Calculated properties

When a C atom (in C4H11NSi; bonded to 3 H and C; one of 2 alike) of the adsorbed product of the step O-SiH2(NEt2)* + H → O-SiH(NEt2)* + H2 (earlier: SiH2(NEt2)2 binds at O-H and loses NEt2 as HNEt2) on α-cristobalite SiO$_2$(101) slab with single (Q3) silanols at a coverage of 4.9 nm⁻² (adsorbate coverage of 0.61 per nm²) is calculated with PBEsol ΔSCF on r²SCAN+rVV10 geometries (remark: not checked against measurements; the product may have lower forms), the core-level C 1s binding-energy shift (relative to C bonded to 3 H and C in gaseous SiH2(NEt2)2) is 0.10 eV.

When a C atom (in CO; bonded to O, and to 3 Mo of the surface) of the adsorbed product of the step Mo(CO)6 → Mo(CO)5* + CO* on bare Mo(110) (coverage 0.89 per nm²) is calculated with RPBE ΔSCF on r²SCAN+rVV10 geometries (remark: not checked against measurements; the product may have lower forms), the chemical shift ΔE$_b$ of the C 1s photoelectron line after adding the work function of the surface without adsorbates, taking C attached to O and Mo in gas-phase Mo hexacarbonyl as zero is -4.10 eV.

We ran PBEsol ΔSCF on r²SCAN+rVV10 geometries on a C atom (bonded to 3 H and Si; one of 3 alike) of intact adsorbed SiMe3Cl on bare Ru(0001) (coverage 0.99 per nm²) (remark: not checked against measurements; at best metastable, as a reacted form is lower) and found that its vacuum-referenced C 1s binding-energy shift (work function of the adsorbate-free surface added) vs. C bonded to 3 H and Si in gas-phase trimethylsilyl chloride is -0.89 eV.

We ran PBEsol ΔSCF on r²SCAN+rVV10 geometries on a C atom (bonded to H and 2 C) of intact adsorbed hexafluoroacetylacetone (enol) on bare TiN(100) (coverage 0.86 per nm²) (remark: not checked against measurements; at best metastable, as a reacted form is lower) and found that its core-level C 1s binding-energy shift (relative to C bonded to H and 2 C in gaseous Hhfac, after adding the adsorbate-free surface's work function) is -4.06 eV.

We ran HSE06 ΔSCF on r²SCAN+rVV10 geometries on a C atom (in C2H5S; bonded to 2 H, C and S) of reacted EtSH (split into C2H5S (on Si) and H (on Si)) on pristine p(2×2)-reconstructed Si(100) with buckled dimers (adsorbate coverage of 0.85 per nm²) (remark: not checked against measurements; other products may be lower) and found that its core-level C 1s binding-energy shift (relative to C bonded to 2 H, C and S in gaseous EtSH) is -1.36 eV.

When a C atom (in C4H10N; bonded to 3 H and C; one of 3 alike) of reacted SiH2(NHtBu)2 (split into C4H12NSi (on Hf and O) and C4H10N (on Hf)) on pristine ($\bar{1}$11) facet of m-HfO$_2$ (adsorbate coverage of 0.76 per nm²) is calculated with r²SCAN ΔSCF on r²SCAN+rVV10 geometries (remark: not checked against measurements; other products may be lower), the core-level C 1s binding-energy shift (relative to C bonded to 3 H and C in gaseous SiH2(NHtBu)2) is -0.21 eV, the initial-state part of the C 1s shift (relative to C bonded to 3 H and C in gaseous SiH2(NHtBu)2) is 0.79 eV and the final-state (screening) part of the C 1s shift (relative to C bonded to 3 H and C in gaseous SiH2(NHtBu)2) is -1.00 eV.

We ran HSE06 ΔSCF on r²SCAN+rVV10 geometries on a C atom (bonded to 3 H and Si) of intact adsorbed SiMeCl3 on amorphous Al$_2$O$_3$ with 7.2 OH groups/nm² (adsorbate coverage of 0.90 per nm²) (remark: not checked against measurements; one small patch, and a learned potential made the glass; the surface is metastable, as it has a lower form; at best metastable, as a reacted form is lower; a bond of the surface opens) and found that its core-level C 1s binding-energy shift (relative to C bonded to 3 H and Si in gaseous SiMeCl3) is -1.77 eV.

We ran r²SCAN ΔSCF on r²SCAN+rVV10 geometries on a C atom (bonded to H, C and S, and to Si of the surface; one of 2 alike) of intact adsorbed thiophene on TiSi$_2$(001) (Strukturbericht C54, clean surface) (adsorbate coverage of 0.64 per nm²) (remark: not checked against measurements; the thin slab distorts; the surface is metastable, as it has a lower form) and found that its core-level C 1s binding-energy shift (relative to C bonded to H, C and S in gaseous thiophene, after adding the adsorbate-free surface's work function) is -2.25 eV, its initial-state part of the C 1s shift (relative to C bonded to H, C and S in gaseous thiophene, after adding the adsorbate-free surface's work function) is 0.39 eV and its final-state (screening) part of the C 1s shift (relative to C bonded to H, C and S in gaseous thiophene, after adding the adsorbate-free surface's work function) is -2.64 eV.

When a C–O defect pair (C$_\text{Si}$–O$_\text{C}$) in 4H-silicon carbide (4H polytype, charge 0, on the Si site with 4 C at 1.88 to 1.89 Å and the C site with 4 Si at 1.88 to 1.90 Å, atom: C with 3 C at 1.60 to 1.61 Å, part of the defect) is calculated with PBEsol ΔSCF on r²SCAN geometries (remark: such values missed their lab check), the C 1s BE shift referenced to the mean over C sites in the pristine host is 1.10 eV.

When a C atom (in C4F5; bonded to F and 2 C, and to Si of the surface) of reacted hexafluorobutadiene (split into C4F5 (on Ni and Si) and F (on Si)) on bare NiSi(010), in the setting Pnma, whose b is the shortest axis (coverage 0.89 per nm²) is calculated with RPBE ΔSCF on r²SCAN+rVV10 geometries (remark: not checked against measurements; the thin slab distorts; the surface is metastable, as it has a lower form; other products may be lower), the core-level C 1s binding-energy shift (relative to C bonded to 2 C and F in gaseous C4F6, after adding the adsorbate-free surface's work function) is -3.61 eV.

We ran PBEsol ΔSCF on r²SCAN+rVV10 geometries on a C atom (bonded to N and 3 C) of intact adsorbed tBuNH2 on bare (110) face of NiAl (adsorbate coverage of 1.08 per nm²) (remark: not checked against measurements; the hole is probably overscreened in this small cell) and found that its core-level C 1s binding-energy shift (relative to C bonded to N and 3 C in gaseous tBuNH2, after adding the adsorbate-free surface's work function) is -0.04 eV.

We ran r²SCAN ΔSCF on r²SCAN+rVV10 geometries on a C atom (in C5H5Co; bonded to H, 2 C and Co; one of 5 alike) of reacted CoCp(CO)2 (split into C5H5Co (on Ir) and 2 × CO (on Ir)) on Ir(111) (clean surface) (adsorbate coverage of 0.98 per nm²) (remark: not checked against measurements; other products may be lower) and found that its core-level C 1s binding-energy shift (relative to C bonded to H, 2 C and Co in gaseous CoCp(CO)2, after adding the adsorbate-free surface's work function) is -1.37 eV, its initial-state part of the C 1s shift (relative to C bonded to H, 2 C and Co in gaseous CoCp(CO)2, after adding the adsorbate-free surface's work function) is 0.93 eV and its final-state (screening) part of the C 1s shift (relative to C bonded to H, 2 C and Co in gaseous CoCp(CO)2, after adding the adsorbate-free surface's work function) is -2.30 eV.

We ran r²SCAN ΔSCF on r²SCAN+rVV10 geometries on a C atom (in C11H24HfN3; bonded to H, 2 C and Hf; one of 5 alike) of reacted HfCp(NMe2)3 (turned into C11H24HfN3 (with H from the slab, on O)) on surface-hydroxylated m-ZrO$_2$($\bar{1}$11) (4.5 OH_br/nm²) (adsorbate coverage of 0.75 per nm²) (remark: not checked against measurements; other products may be lower) and found that its ΔE$_B$(C 1s) vs. C bonded to H, 2 C and Hf in HfCp(NMe2)3(g) is -0.20 eV, its initial-state part of the C 1s shift (relative to C bonded to H, 2 C and Hf in gaseous HfCp(NMe2)3) is 0.55 eV and its final-state (screening) part of the C 1s shift (relative to C bonded to H, 2 C and Hf in gaseous HfCp(NMe2)3) is -0.75 eV.

When a C atom (in C3H9OSi; bonded to 3 H and Si; one of 3 alike) of reacted SiMe3(OMe) (split into C3H9OSi (on Al and Ru) and CH3 (on Al and Ru)) on bare RuAl(110) (coverage 1.00 per nm²) is calculated with RPBE ΔSCF on r²SCAN+rVV10 geometries (remark: not checked against measurements; other products may be lower; the hole is probably overscreened in this small cell), the core-level C 1s binding-energy shift (relative to C bonded to 3 H and Si in gaseous SiMe3(OMe), after adding the adsorbate-free surface's work function) is -0.90 eV.

When Ga on a lattice site (Ga$_\text{C}$) in cubic diamond (carbon) (charge -1, atom: C with 3 C at 1.50 Å and 1 Ga at 1.78 Å, 1.8 Å from the defect) is calculated with PBEsol ΔSCF on r²SCAN geometries (remark: such values missed their lab check), the change in carbon 1s binding energy from its perfect-crystal value is -2.69 eV.

We ran HSE06 ΔSCF on r²SCAN+rVV10 geometries on a C atom (in C4H11NSi; bonded to 2 H, N and C) of the adsorbed product of the step N-SiH2(NEt2)* + H → N-SiH2(NEtCHMe)* + H2 (earlier: SiH2(NEt2)2 binds at N-H and loses NEt2 as HNEt2) on β-Si$_3$N$_4$(0001) surface with 6.0 NH$_2$ and 6.0 NH groups per nm² (adsorbate coverage of 0.67 per nm²) (remark: not checked against measurements; the product may have lower forms) and found that its core-level C 1s binding-energy shift (relative to C bonded to 2 H, N and C in gaseous SiH2(NEt2)2) is -1.13 eV.